First-principles data

reaction of [Zn(H2O)6]²⁺ with C4H4NO2⁻ in water to give [Zn(C4H4NO2)(H2O)5]⁺ and H2O, ligand, in any protonation state: succinimidate
functional: DLPNO-CCSD(T)/CBS//B3LYP-D4 plus ωB97M-V/SMD solvation with no outer waters
remark: the same calculation in ωB97M-V/SMD missed its lab check; the method's mean absolute error on like measurements is 9.5 log units
log10 of the binding constant at 25 °C: 9.3

the aqueous equilibrium [CeF5(H2O)2]⁻ + F⁻ ⇌ [CeF6]²⁻ + 2 H2O
functional: r²SCAN-D4/SMD//B3LYP-D4 with 12 explicit outer waters
remark: the same calculation in ωB97M-V/SMD missed its lab check; the method's mean absolute error on like measurements is 1.9 log units
log10 of the binding constant at 25 °C: -1.8

the aqueous equilibrium [ScF5(H2O)]²⁻ + F⁻ ⇌ [ScF6]³⁻ + H2O
functional: ωB97M-V/C-PCM//B3LYP-D4 with no outer waters
remark: the same calculation in ωB97M-V/SMD missed its lab check
log10 of the binding constant at 25 °C: 6.6

aqueous-phase reaction of [Cu(H2O)4]⁺ with NO2⁻ giving [Cu(NO2)(H2O)3] + H2O, ligand, in any protonation state: nitrite
functional: r²SCAN-D4/SMD//B3LYP-D4 with 12 explicit outer waters
remark: the same calculation in ωB97M-V/SMD missed its lab check; the method's mean absolute error on like measurements is 1.9 log units
log10 of the binding constant at 25 °C: 8.0

formation of the neutral complex [Ru(C2O4)(H2O)4] from [Ru(H2O)6]²⁺ and C2O4²⁻ with release of 2 H2O in aqueous solution, ligand, in any protonation state: oxalate
functional: ωB97M-V/SMD//B3LYP-D4 with 12 explicit outer waters
remark: this method missed its lab check; the method's mean absolute error on like measurements is 1.8 log units; a structure keeps a stray imaginary mode
log10 of the binding constant at 25 °C: 6.6
standard Gibbs energy of reaction at 25 °C: -37.4 kJ/mol

the aqueous equilibrium [Ba(H2O)9]²⁺ + HPO4²⁻ ⇌ [Ba(HPO4)(H2O)7] + 2 H2O, ligand, in any protonation state: phosphate
functional: PBE0-D3(BJ)/SMD//B3LYP-D4 with 12 explicit outer waters
remark: the same calculation in ωB97M-V/SMD missed its lab check; the method's mean absolute error on like measurements is 2.2 log units
log10 of the binding constant at 25 °C: 0.6

the aqueous equilibrium [Ga(H2O)6]³⁺ + NO3⁻ ⇌ [Ga(NO3)(H2O)5]²⁺ + H2O, ligand, in any protonation state: nitrate
functional: r²SCAN-D4/SMD//B3LYP-D4 with 12 explicit outer waters
remark: the same calculation in ωB97M-V/SMD missed its lab check; the method's mean absolute error on like measurements is 1.9 log units
log10 of the binding constant at 25 °C: 0.2

the aqueous equilibrium [Mn(H2O)6]²⁺ + C4H4O6²⁻ ⇌ [Mn(C4H4O6)(H2O)3] + 3 H2O, ligand, in any protonation state: L-tartrate
functional: ωB97M-V/SMD//B3LYP-D4 with 12 explicit outer waters
remark: this method missed its lab check; the method's mean absolute error on like measurements is 1.8 log units
log10 of the binding constant at 25 °C: 2.1
standard Gibbs energy of reaction at 25 °C: -12.0 kJ/mol

reaction of [Zn(H2O)6]²⁺ with H2PO4⁻ in water to give [Zn(H2PO4)(H2O)5]⁺ and H2O, ligand, in any protonation state: phosphate
functional: PBE0-D3(BJ)/SMD//B3LYP-D4 with no outer waters
remark: the same calculation in ωB97M-V/SMD missed its lab check; the method's mean absolute error on like measurements is 8.8 log units
log10 of the binding constant at 25 °C: 5.4

reaction of [Hg(H2O)6]²⁺ with C2H3O2⁻ in water to give [Hg(C2H3O2)(H2O)3]⁺ and 3 H2O, ligand, in any protonation state: acetate
functional: ωB97M-V/SMD//B3LYP-D4 with no outer waters
remark: this method missed its lab check; the method's mean absolute error on like measurements is 8.1 log units
log10 of the binding constant at 25 °C: 10.3
standard Gibbs energy of reaction at 25 °C: -59.0 kJ/mol

the aqueous equilibrium [Ti(H2O)7]⁴⁺ + F⁻ ⇌ [TiF(H2O)5]³⁺ + 2 H2O
functional: ωB97M-V/SMD//B3LYP-D4 with 12 explicit outer waters plus a DLPNO-CCSD(T) correction found without them
remark: the same calculation in ωB97M-V/SMD missed its lab check; the method's mean absolute error on like measurements is 2.3 log units
log10 of the binding constant at 25 °C: 20.8

formation of [Mn(NH3)5(H2O)]²⁺ from [Mn(NH3)4(H2O)2]²⁺ and NH3 in aqueous solution with release of H2O
functional: ωB97M-V/C-PCM//B3LYP-D4 with no outer waters
remark: the same calculation in ωB97M-V/SMD missed its lab check
log10 of the binding constant at 25 °C: 2.2

formation of the neutral complex [Co(C4H4O5)(H2O)3] from [Co(H2O)6]²⁺ and C4H4O5²⁻ with release of 3 H2O in aqueous solution, ligand, in any protonation state: L-malate
functional: ωB97M-V/SMD//B3LYP-D4 with no outer waters
remark: this method missed its lab check; the method's mean absolute error on like measurements is 8.1 log units
log10 of the binding constant at 25 °C: 13.9
standard Gibbs energy of reaction at 25 °C: -79.3 kJ/mol

aqueous-phase reaction [Pb(NH3)2(H2O)2]²⁺ + NH3 → [Pb(NH3)3(H2O)2]²⁺
functional: ωB97M-V/SMD//B3LYP-D4 with 12 explicit outer waters
remark: this method missed its lab check; the method's mean absolute error on like measurements is 1.8 log units
log10 of the binding constant at 25 °C: 2.3
standard Gibbs energy of reaction at 25 °C: -13.2 kJ/mol

stepwise complex formation equilibrium [VF5(H2O)] + F⁻ ⇌ [VF6]⁻ + H2O in aqueous medium
functional: r²SCAN-D4/SMD//B3LYP-D4 with no outer waters
remark: the same calculation in ωB97M-V/SMD missed its lab check; the method's mean absolute error on like measurements is 8.8 log units
log10 of the binding constant at 25 °C: 25.4

aqueous equilibrium [HfF4(H2O)2] + F⁻ ⇌ [HfF5(H2O)2]⁻
functional: PBE0-D3(BJ)/SMD//B3LYP-D4 with 12 explicit outer waters
remark: the same calculation in ωB97M-V/SMD missed its lab check; the method's mean absolute error on like measurements is 2.2 log units
log10 of the binding constant at 25 °C: 2.7